When the reaction O-H* + Ru(tmm)(CO)3 → O-Ru(CO)3(tmm·H)* (Ru(tmm)(CO)3 = tricarbonyl(trimethylenemethane)ruthenium) at a full inhibitor layer of aniline (bound by aniline + OH* → C6H6N* + H2O; 2.7 per nm²) on a-TiO2 with an OH site density of 4.1 sites/nm² (1.46 nm² surface unit cell, gas-phase pressure of 10 Pa) is calculated with transition-state theory on r2SCAN+rVV10 (remark: not checked against measurements; an unconfirmed saddle; one patch of a glass that a learned potential made; with estimated vibrations), the Arrhenius activation energy of the reaction from the adsorbed state (250 °C) is 1.51 eV, the log10 of the prefactor of the reaction from the adsorbed state in s⁻¹ (250 °C) is 12.5, the log10 of the rate constant of the reaction from the adsorbed state in s⁻¹ (250 °C) is -2.1 and the log10 of the reaction probability per collision (250 °C) is -11.9.

We ran transition-state theory on rev-vdW-DF2//r2SCAN+rVV10 on the reaction [CH3O3S]* + Mo(CO)6 → [CH3O3S]Mo(CO)5* + CO at a full inhibitor layer of methanesulfonic acid (bound by MeSO3H + NH2* → CH3SO3* + NH3; 3.4 per nm²) on amorphous Si3N4 with 4.3 NH2 and 4.3 NH per 100 Å² of surface (1.16 nm² surface unit cell, gas-phase pressure of 10 Pa) (remark: not checked against measurements; its edge-sharing tetrahedra may be unusually reactive; one patch of a glass that a learned potential made; the slab has a lower form; with estimated vibrations) and found that its Arrhenius activation energy of the reaction from the adsorbed state (250 °C) is 1.34 eV, its log10 of the rate constant of the reaction from the adsorbed state in s⁻¹ (250 °C) is 0.0, its log10 of the reverse rate constant in s⁻¹ (250 °C) is 10.4 and its log10 of the reaction probability per collision (250 °C) is -12.5.

When the reaction [C4H10N]* + MoCl5 → Cl* + [C4H10N]MoCl4* at a full inhibitor layer of butylamine (bound by BuNH2 → C4H10N* + ½ H2; 6.1 per nm²), less one molecule per cell, on bare tungsten(110) (1.48 nm² surface unit cell, gas-phase pressure of 10 Pa) is calculated with transition-state theory on r2SCAN+rVV10 (remark: not checked against measurements; from a constrained structure, not a true saddle; the adsorbed precursor is ionized, so this holds only at about one per cell; the rate leaves out the wait in a deeper state, so may be far too fast; the top may be a constrained point on the way into the layer; with estimated vibrations), the Arrhenius activation energy of the reaction from the adsorbed state (400 °C) is 0.70 eV, the log10 of the prefactor of the reaction from the adsorbed state in s⁻¹ (400 °C) is 12.2 and the log10 of the rate constant of the reaction from the adsorbed state in s⁻¹ (400 °C) is 6.9.

We ran transition-state theory on optB88-vdW//r2SCAN+rVV10 on the reaction O-H* + RuCpEt(CO)2 → O-RuEt(CO)2* + CpH (RuCpEt(CO)2 = dicarbonyl(cyclopentadienyl)(ethyl)ruthenium) at a full inhibitor layer of bis(dimethylamino)dimethylsilane (bound by SiMe2(NMe2)2 + H* → SiC4H12N* + C2H7N; 0.7 per nm²) on methylated amorphous SiO2 (a model of SiOCH), with 2.8 Si-CH3 and 1.4 OH per nm² (1.45 nm² cell, gas at 10 Pa) (remark: not checked against measurements; one patch of a glass that a learned potential made; the slab may have a lower form; with estimated vibrations) and found that its Arrhenius activation energy of the reaction from the adsorbed state (250 °C) is 1.56 eV, its log10 of the rate constant of the reaction from the adsorbed state in s⁻¹ (250 °C) is -2.7, its log10 of the reverse rate constant in s⁻¹ (250 °C) is 10.6, its Arrhenius activation energy of desorption of the gaseous product (250 °C) is 0.77 eV, its log10 of the rate constant of desorption of the gaseous product in s⁻¹ (250 °C) is 10.1 and its log10 of the reaction probability per collision (250 °C) is -13.8.

We ran transition-state theory on rev-vdW-DF2//r2SCAN+rVV10 on the reaction Hf(NMe2)4 → C8H23HfN4* + H* (by C-H scission; Hf(NMe2)4 = tetrakis(dimethylamido)hafnium) at a full inhibitor layer of benzenethiol (bound by PhSH → C6H5* + S* + ½ H2; 1.9 per nm²) on bare ruthenium(0001) (1.57 nm² surface unit cell, gas-phase pressure of 10 Pa) (remark: not checked against measurements; the inhibitors move aside, over an unknown barrier; with estimated vibrations) and found that its Arrhenius activation energy of the reaction from the adsorbed state (250 °C) is 1.12 eV, its log10 of the rate constant of the reaction from the adsorbed state in s⁻¹ (250 °C) is -2.2, its log10 of the reverse rate constant in s⁻¹ (250 °C) is 5.3 and its log10 of the reaction probability per collision (250 °C) is -15.2.

When the reaction MoCl5 → MoCl4* + Cl* on hydroxylated monoclinic ZrO2 (-111) surface with a bridging OH density of 4.5 nm⁻² (1.33 nm² surface unit cell, gas-phase pressure of 10 Pa) is calculated with transition-state theory on rev-vdW-DF2//r2SCAN+rVV10 (remark: this method missed its lab check on sticking probabilities; an unconfirmed saddle; includes a rearrangement of the surface; other bonds change too; the saddle may be that of another motion; with estimated vibrations), the Arrhenius activation energy of the reaction from the adsorbed state (250 °C) is 0.35 eV, the log10 of the rate constant of the reaction from the adsorbed state in s⁻¹ (250 °C) is 9.6 and the log10 of the forward rate per site in s⁻¹, ignoring the reverse reaction (250 °C) is 4.1.

When the reaction Ru(EtCp)(dmpd) → Ru(dmpd)* + EtCp* (Ru(EtCp)(dmpd) = (2,4-dimethylpentadienyl)(ethylcyclopentadienyl)ruthenium) at a full inhibitor layer of acetylacetone (enol) (bound by Hacac → C5H7O2* + ½ H2; 3.4 per nm²) on pristine TiN(100) (1.78 nm² surface unit cell, gas-phase pressure of 10 Pa) is calculated with transition-state theory on optB88-vdW//r2SCAN+rVV10 (remark: not checked against measurements; a surface atom is drawn up, over an unknown barrier; from a constrained structure, not a true saddle; its electronic state is in doubt; with estimated vibrations), the Arrhenius activation energy of the reaction from the adsorbed state (250 °C) is 5.45 eV, the log10 of the rate constant of the reaction from the adsorbed state in s⁻¹ (250 °C) is -38.7 and the log10 of the reaction probability per collision (250 °C) is -51.4.

When the reaction [C4H9O3P]H* + Hf(NMe2)4 → [C4H9O3P]Hf(NMe2)3* + HNMe2 (Hf(NMe2)4 = tetrakis(dimethylamido)hafnium) at a full inhibitor layer of butylphosphonic acid (bound by BuPO3H2 + H* → PC4H10O3* + H2; 5.1 per nm²) on Si(100)-(2×1) with two H per dimer, one on each dimer atom (1.18 nm² surface unit cell, gas-phase pressure of 10 Pa) is calculated with transition-state theory on rev-vdW-DF2//r2SCAN+rVV10 (remark: not checked against measurements; from a constrained structure, not a true saddle; with estimated vibrations), the Arrhenius activation energy of the reaction from the adsorbed state (250 °C) is 4.63 eV, the log10 of the rate constant of the reaction from the adsorbed state in s⁻¹ (250 °C) is -34.7 and the log10 of the reaction probability per collision (250 °C) is -47.9.

We ran transition-state theory on HSE06-D3(BJ)//r2SCAN+rVV10 on the reaction [C11H19O2]* + HfCl4 → Cl* + [C11H19O2]HfCl3* at a full inhibitor layer of 2,2,6,6-tetramethyl-3,5-heptanedione (enol) (bound by Hthd + OH* → C11H19O2* + H2O; 1.7 per nm²) on a-HfO2 with an OH site density of 6.7 sites/nm² (1.19 nm² surface unit cell, gas-phase pressure of 10 Pa) (remark: not checked against measurements; an unconfirmed saddle; one patch of a glass that a learned potential made; with estimated vibrations) and found that its Arrhenius activation energy of the reaction from the adsorbed state (250 °C) is 0.16 eV, its log10 of the rate constant of the reaction from the adsorbed state in s⁻¹ (250 °C) is 9.9 and its log10 of the forward rate per site in s⁻¹, ignoring the reverse reaction (250 °C) is 2.1.

We ran transition-state theory on HSE06-D3(BJ)//r2SCAN+rVV10 on the reaction [C3H4F3S]* + MoO2Cl2 → Cl* + [C3H4F3S]MoO2Cl at a full inhibitor layer of CF3C2H4SH (bound by CF3C2H4SH + OH* → C3H4SF3* + H2O; 2.7 per nm²), less one molecule per cell, on a-Al2O3 with an OH site density of 7.2 sites/nm² (1.11 nm² surface unit cell, gas-phase pressure of 10 Pa) (remark: not checked against measurements; an unconfirmed saddle; one patch of a glass that a learned potential made; other bonds change too; the slab has a lower form; with estimated vibrations) and found that its Arrhenius activation energy of the reaction from the adsorbed state (400 °C) is 0.48 eV, its log10 of the rate constant of the reaction from the adsorbed state in s⁻¹ (400 °C) is 9.6 and its log10 of the reaction probability per collision (400 °C) is 0.0.

When the reaction SiPh(OMe)3 → C9H13O3Si* + H* (by C-H scission; SiPh(OMe)3 = trimethoxy(phenyl)silane) on bare molybdenum(110) (1.12 nm² surface unit cell, gas-phase pressure of 10 Pa) is calculated with transition-state theory on r2SCAN+rVV10 (remark: this method missed its lab check on sticking probabilities; crowded by its periodic images; with estimated vibrations), the Arrhenius activation energy of the reaction from the adsorbed state (250 °C) is 0.77 eV, the log10 of the prefactor of the reaction from the adsorbed state in s⁻¹ (250 °C) is 12.2, the log10 of the rate constant of the reaction from the adsorbed state in s⁻¹ (250 °C) is 4.7, the log10 of the reverse rate constant in s⁻¹ (250 °C) is -1.3 and the log10 of the reaction probability per collision (250 °C) is 0.0.

When the reaction [C6H5S]* + HfCl4 → Cl* + [C6H5S]HfCl3 at a full inhibitor layer of benzenethiol (bound by PhSH → C6H5S* + ½ H2; 5.4 per nm²) on bare Cu(111) (1.48 nm² cell, gas at 10 Pa) is calculated with transition-state theory on r2SCAN+rVV10 (remark: not checked against measurements; a higher saddle may lie on the way; an inhibitor lifts off the surface, over an unknown barrier; from a constrained structure, not a true saddle; with estimated vibrations), the Arrhenius activation energy of the reaction from the adsorbed state (250 °C) is 1.26 eV, the log10 of the prefactor of the reaction from the adsorbed state in s⁻¹ (250 °C) is 12.7, the log10 of the rate constant of the reaction from the adsorbed state in s⁻¹ (250 °C) is 0.6, the log10 of the reverse rate constant in s⁻¹ (250 °C) is 7.6 and the log10 of the reaction probability per collision (250 °C) is -13.7.

When the reaction MoCl5 → MoCl4* + Cl* at a full inhibitor layer of acetylacetone (enol) (bound by Hacac → C5H7O2* + ½ H2; 2.4 per nm²), less one molecule per cell, on bare platinum(111) (1.67 nm² surface unit cell, gas-phase pressure of 10 Pa) is calculated with transition-state theory on optB88-vdW//r2SCAN+rVV10 (remark: not checked against measurements; its electronic state is in doubt; with estimated vibrations), the Arrhenius activation energy of the reaction from the adsorbed state (400 °C) is 0.34 eV, the log10 of the rate constant of the reaction from the adsorbed state in s⁻¹ (400 °C) is 10.7 and the log10 of the forward rate per site in s⁻¹, ignoring the reverse reaction (400 °C) is 4.1.

When the reaction Ru(tmm)(CO)3 → C7H5O3Ru* + H* (by C-H scission; Ru(tmm)(CO)3 = tricarbonyl(trimethylenemethane)ruthenium) at a full inhibitor layer of aniline (bound by aniline → C6H6N* + ½ H2; 2.0 per nm²) on bare cobalt(0001) (1.47 nm² surface unit cell, gas-phase pressure of 10 Pa) is calculated with transition-state theory on optB88-vdW//r2SCAN+rVV10 (remark: not checked against measurements; from a constrained structure, not a true saddle; the inhibitors move aside, over an unknown barrier; the top may be a constrained point on the way into the layer; with estimated vibrations), the Arrhenius activation energy of the reaction from the adsorbed state (250 °C) is 0.65 eV, the log10 of the rate constant of the reaction from the adsorbed state in s⁻¹ (250 °C) is 5.8, the log10 of the reverse rate constant in s⁻¹ (250 °C) is -10.3 and the log10 of the reaction probability per collision (250 °C) is -7.7.

When the reaction Ru(chd)(CO)3 → Ru(chd)(CO)2* + CO* (with further changes of bonds; Ru(chd)(CO)3 = tricarbonyl(1,3-cyclohexadiene)ruthenium) on bare C54-TiSi2(001) (1.57 nm² cell, gas at 10 Pa) is calculated with transition-state theory on optB88-vdW//r2SCAN+rVV10 (remark: r2SCAN+rVV10 missed its lab check on sticking probabilities; includes a rearrangement of the surface; other bonds change too; the adsorbed molecule has a nearly broken bond; the slab has a lower form; with estimated vibrations), the Arrhenius activation energy of the reaction from the adsorbed state (250 °C) is 0.73 eV and the log10 of the rate constant of the reaction from the adsorbed state in s⁻¹ (250 °C) is 6.1.

When the reaction NH2* + EtOH → OEt* + NH3 (EtOH = ethanol) on AlN(0001) slab in which three of every four top aluminum atoms carry NH2 and the fourth carries NH3 (1.00 nm² surface unit cell, gas-phase pressure of 10 Pa) is calculated with transition-state theory on rev-vdW-DF2//r2SCAN+rVV10 (remark: this method missed its lab check on sticking probabilities; an unconfirmed saddle; the polar slab has an unscreened field; with estimated vibrations), the Arrhenius activation energy of the reaction from the adsorbed state (250 °C) is 2.88 eV, the log10 of the rate constant of the reaction from the adsorbed state in s⁻¹ (250 °C) is -14.8 and the log10 of the reaction probability per collision (250 °C) is -30.8.

When the reaction Ru(EtCp)2 → C14H17Ru* + H* (by C-H scission, and then H2O leaves to the gas; Ru(EtCp)2 = bis(ethylcyclopentadienyl)ruthenium) at a full inhibitor layer of acetylacetone (enol) (bound by Hacac + OH* → C5H7O2* + H2O; 2.8 per nm²) on Cu2O(100) with 5.6 bridging OH per 100 Å² (model for the native oxide on copper) (1.43 nm² surface unit cell, gas-phase pressure of 10 Pa) is calculated with transition-state theory on rev-vdW-DF2//r2SCAN+rVV10 (remark: not checked against measurements; with estimated vibrations), the Arrhenius activation energy of the reaction from the adsorbed state (250 °C) is 2.83 eV, the log10 of the rate constant of the reaction from the adsorbed state in s⁻¹ (250 °C) is -13.2, the log10 of the reverse rate constant in s⁻¹ (250 °C) is 7.8, the Arrhenius activation energy of desorption of the gaseous product (250 °C) is 1.37 eV, the log10 of the rate constant of desorption of the gaseous product in s⁻¹ (250 °C) is 3.2 and the log10 of the forward rate per site in s⁻¹, ignoring the reverse reaction (250 °C) is -23.1.

We ran transition-state theory on ωB97M-V//r2SCAN+rVV10 on the reaction O-H* + Hf(NMe2)4 → O-Hf(NMe2)3* + HNMe2 (Hf(NMe2)4 = tetrakis(dimethylamido)hafnium) at a full inhibitor layer of aniline (bound by aniline + OH* → C6H6N* + H2O; 3.9 per nm²), less one molecule per cell, on a-Ta2O5 with an OH site density of 4.7 sites/nm² (1.27 nm² surface unit cell, gas-phase pressure of 10 Pa) (remark: not checked against measurements; from a constrained structure, not a true saddle; one patch of a glass that a learned potential made; the slab has a lower form; the top may be a constrained point on the way into the layer; with estimated vibrations) and found that its Arrhenius activation energy of the reaction from the adsorbed state (250 °C) is 0.22 eV, its log10 of the rate constant of the reaction from the adsorbed state in s⁻¹ (250 °C) is 6.4, its log10 of the reverse rate constant in s⁻¹ (250 °C) is 0.5 and its log10 of the reaction probability per collision (250 °C) is -5.4.